Computed values

formula & space group & case & functional & remark & work function φ [eV] \\
\hline
LaAu$_{2}$Ag$_{2}$ & I4/mmm & (100) surface, 6.0 Å film & LDA & - & 3.9 \\
NbPdSi & Pnma & (010) surface, 9.4 Å film & rMS-RPBEl & - & 4.2 \\
CoCu$_{2}$Al$_{8}$ & C2/m & (001) surface, 14.9 Å film & PBEsol & - & 4.2 \\
CuAsSe & Pnma & (100) surface, 11.6 Å film & PBEsol & doubtful & 4.4 \\
Hf$_{2}$S & P$\bar{3}$m1 & (11$\bar{2}$0) surface, 6.8 Å film & HSE06 & - & 3.3 \\
CaRhSi & P4/nmm & (100) surface, 14.3 Å film & r2SCAN+SOC & - & 3.5 \\
TaV$_{3}$Te$_{8}$ & R$\bar{3}$m & freestanding sheet, 1 layer & r2SCAN+D3(BJ) & - & 4.8 \\
Ba2La4Sb3O2 & I4/mmm & (101) surface, 9.7 Å film & PBEsol & - & 2.3 \\